With LDA, we obtain for tetragonal Pd₄Nb(100) (No. 87) (15.6 Å film) a density of states within about 0.2 eV of the Fermi level of 0.709 states/eV per atom.
Calculations on trigonal Zn₂CdSe₃(101̄0) (No. 157) (18.4 Å film) with PET-OMAD-S (machine-learned potential) yield a surface energy of 0.31 J/m2.
With HSE06, we obtain for tetragonal GaAuCa₂(110) (No. 123) (7.6 Å film) a density of states within about 0.2 eV of the Fermi level of 0.557 states/eV per atom.
Calculations on monoclinic V₃Ti₂Si₄(010) (No. 14) (9.6 Å film) with r2SCAN yield a work function of 3.79 eV.
Calculations on Ge_{Pt} (q = 0) in skutterudite Pt₄LaGe₁₂ (34-atom cell, from the pure elements) with rev-vdW-DF2 (remark: doubtful: it includes the strain energy of another functional's geometry) yield a defect formation energy of 1.73 eV.
Calculations on the (001) surface of In2VO5 (Cmcm) (15.4 Å film) with r2SCAN yield an electron affinity of 5.18 eV.
Calculations on Hᵢ (q = 0) in trigonal Zn₃Se₂Te (No. 156) (48-atom cell, from the pure elements) with r²SCAN+D3(BJ) (remark: doubtful) yield a defect formation energy of 2.08 eV.
With r2SCAN, we obtain for orthorhombic Zn₃HgBeTe₅ (No. 44) an energy of formation of -0.45 eV/atom.
With r2SCAN, we obtain for orthorhombic HgCdZn₂As₈ (No. 21) an energy of mixing from ZnCdAs4 and ZnHgAs4 in the F222 structure of 0.258 meV/atom.
Calculations on S_{O} (site 3 of 4) in monoclinic Ga₄BaO₇ (No. 15) (1 in 14) with r²SCAN+D4 (remark: doubtful: it includes the strain energy of another functional's geometry) yield a substitution energy of 2.11 eV.
Calculations on orthorhombic Rh₂Ta(001) (No. 63) (3.9 Å film) with r2SCAN yield a calculated band gap of 0.00 eV.
Calculations on orthorhombic Pt₂Nb(110) (No. 71) (11.4 Å film) with HSE06 yield a density of states within about 0.2 eV of the Fermi level of 0.509 states/eV per atom.
Calculations on V_{Au} (q = 0) (6-fold site) in cubic Au₅Y (No. 216) (24-atom cell) with r²SCAN+SOC yield a density of states within about 0.4 eV of the Fermi level of 0.429 states/eV per atom.
Calculations on Cr substituting for Al in A15 Nb3Al (Pm-3n) (1 in 16) with HSE06 (remark: doubtful: the cell isn't fully relaxed) yield a substitution energy of 1.91 eV.
Calculations on the (010) surface of Fe3Si4 (C2/m) (5.4 Å film) with r²SCAN+rVV10 yield a surface energy of 2.09 J/m2.
Calculations on the (001) surface of NiBiSe (P213) (12.3 Å film) with HSE06 yield a calculated band gap of 0.00 eV.
With HSE12, we obtain for Ir_{Sc} (q = 0) in rhombohedral IrSc₆O₁₂ (No. 148) (38-atom cell) a calculated gap between filled and empty levels of 1.602 eV, a net spin moment of the cell of 6 μB and a largest spin moment on one atom of 1.125 μB.
Calculations on triclinic Sb₂SeTe₂ (No. 2) with r²SCAN+D3(BJ) yield a lattice constant a of 4.196 Å, a lattice constant b of 11.09 Å, a lattice constant c of 11.29 Å, a density of 6.215 g/cm³, a mean distance to the nearest neighbour of 2.928 Å and a mean spacing of the layers of 10.13 Å.
Calculations on cubic RhMo₃ (No. 223) with PBEsol yield a Poisson's ratio (Hill average) of 0.335, a longitudinal speed of sound in a polycrystal of 6.269 km/s, a transverse speed of sound in a polycrystal of 3.120 km/s and an elastic Debye temperature of 423.4 K.
Calculations on Ta3Nb3Mo2 (R-3m) with LDA (remark: doubtful: it includes the strain energy of another functional's geometry) yield an energy of formation of -0.03 eV/atom.
With TM, we obtain for tetragonal Ga₂ZrHf(110) (No. 109) (6.8 Å film) (remark: doubtful: it includes the strain energy of another functional's geometry) a surface energy of 2.03 J/m2.
With PET-OMat-S (machine-learned potential), we obtain for tetragonal NbHf₂CN₂ (No. 107) a shear modulus (Hill average) of 148.5 GPa, a Young's modulus (Hill average) of 373.4 GPa, an elastic constant C11 of 453.1 GPa, an elastic constant C12 of 203.9 GPa, an elastic constant C13 of 126.6 GPa and an elastic constant C33 of 492.3 GPa.
With PBEsol+U, we obtain for orthorhombic NiMg₃O₄ (No. 65) a largest spin moment on one atom of 1.733 μB.
Calculations on a (100)-oriented slab of Ga₃Co₄V (about 8 Å thick ({110} on the underlying cubic axes), with Ir for the outermost Co) with LDA yield a density of states within about 0.2 eV of the Fermi level of 0.534 states/eV per atom.